First-principles data

r²SCAN gives F5 K1 Pb2 (space group Cmcm, no. 63) a hole effective mass along a of 1.0 m_e, a mh* along c of 1.3 m_e and a hole effective mass along the b axis of 18 m_e.
r2SCAN+rVV10 gives B2 Ca1 Se6 (space group Cmce, no. 64) a hole effective mass along a of 0.41 m_e, a mh* along c of 0.48 m_e and a hole effective mass along the b axis of 0.98 m_e.
r²SCAN predicts that Ba2 O6 Pu1 Rb3 (space group C2/m, no. 12) has a hole effective mass along the b axis of 4.9 m_e, a m* of holes at 7° from the normal to (100) of 9.0 m_e and a hole effective mass mh* at 7° from [001] of 31 m_e.
r2SCAN+U gives Co2AlO4 (space group Imma) a hole effective mass along a of 4.2 m_e, a hole effective mass along the b axis of 8.7 m_e and a mh* along c of 11 m_e.
r²SCAN gives Eu1 O6 Ta2 (space group Pnma, no. 62) a hole effective mass along the b axis of 11 m_e.
r2SCAN+rVV10 gives B1 Br12 La7 (space group R-3, no. 148) a hole effective mass mh* in the (001) plane of 10 m_e and a mh* along c of 2.1 m_e.
r²SCAN gives Ho1 Na1 O8 Se1 W1 (space group I-4, no. 82) a hole effective mass mh* in the (001) plane of 4.7 m_e and a mh* along c of 19 m_e.
r²SCAN gives Bi2 F1 In1 O4 (space group C2/m, no. 12) an effective hole mass along a direction tilted 16° from the normal to the a–b plane of 1.1 m_e, a hole effective mass along the b axis of 1.5 m_e and a mh* (16° from a) of 6.5 m_e.
r2SCAN+rVV10 predicts that Br2 Ca1 Cu1 O2 Sr1 (space group I4mm, no. 107) has a hole effective mass mh* in the (001) plane of 0.39 m_e.
r²SCAN predicts that B4 Cd3 O12 Zn3 (space group R3, no. 146) has a hole effective mass mh* in the (001) plane of 1.8 m_e and a mh* along c of 6.7 m_e.
r2SCAN+rVV10 predicts that SnBS3 (space group P21/c) has a hole effective mass along the b axis of 1.2 m_e, a m* of holes at 2° from the normal to (100) of 1.5 m_e and a hole effective mass mh* at 2° from [001] of 3.6 m_e.
r2SCAN+rVV10 predicts that Cs1 La2 Li1 S4 (space group Cmcm, no. 63) has a mh* along c of 0.99 m_e, a hole effective mass along a of 2.9 m_e and a hole effective mass along the b axis of 5.0 m_e.
r2SCAN+rVV10 predicts that Ca2 I2 Te1 (space group R-3m, no. 166) has a hole effective mass mh* in the (001) plane of 0.72 m_e and a mh* along c of 13 m_e.
r²SCAN gives F29 O20 Pb12 Ta9 (space group I4/m, no. 87) a mh* along c of 1.9 m_e.
r2SCAN+rVV10 gives LiNbBr6 (space group R-3) a hole effective mass mh* in the (001) plane of 2.8 m_e and a mh* along c of 0.49 m_e.
r²SCAN predicts that La1 O4 Rb1 Ti1 (space group P4/nmm, no. 129) has a hole effective mass mh* in the (001) plane of 6.2 m_e and a mh* along c of 21 m_e.